DFT results

Calculations on Pd2NiGe2Si [P-4m2, No. 115] (under biaxial strain of -2.4% in the (001) plane) with GGA-PBE yield a density of electronic states g(E) within roughly 0.2 eV on either side of the Fermi level of 0.283 states/eV per atom.